{"formula": "the gas-phase reaction ScCl2(NEtMe) → ScCl2 + NEtMe", "xc": "PBE0-D3(BJ)", "Sc-N bond distance to the departing ligand in the reactant complex [Å]": 1.936, "Σ(Wiberg-Mayer bond orders) to the leaving ligand": 1.06, "reciprocal of the compliance constant of the bond that breaks [N/m]": 315, "Q_Bader(L), L = leaving ligand, reactant geometry [e]": -0.53, "electronic bond dissociation energy without fragment relaxation [kJ mol⁻¹]": 382}
{"formula": "gas-phase reaction Sc(NiPr2)3 → Sc(NiPr2)2 + NiPr2", "xc": "PBE0-D3(BJ)", "Sc-N bond distance to the departing ligand in the reactant complex [Å]": 2.035, "Σ(Wiberg-Mayer bond orders) to the leaving ligand": 0.80, "reciprocal of the compliance constant of the bond that breaks [N/m]": 212, "Q_Bader(L), L = leaving ligand, reactant geometry [e]": -0.66, "electronic bond dissociation energy without fragment relaxation [kJ mol⁻¹]": 393}
{"formula": "gas-phase reaction ScCl3(NH2Me) → ScCl3 + MeNH2", "xc": "PBE0-D3(BJ)", "Sc-N bond distance to the departing ligand in the reactant complex [Å]": 2.234, "Σ(Wiberg-Mayer bond orders) to the leaving ligand": 0.42, "reciprocal of the compliance constant of the bond that breaks [N/m]": 116, "Q_Bader(L), L = leaving ligand, reactant geometry [e]": 0.11, "electronic bond dissociation energy without fragment relaxation [kJ mol⁻¹]": 181}